[r2SCAN on r2SCAN+rVV10 geometries] α-quartz SiO2(0001) with 9.7 geminal silanols per nm², intact adsorbed ZrCl4, coverage 0.70 per nm²: change in the vacuum energy level from the adsorbate-free to the adsorbate-covered surface = 0.74 eV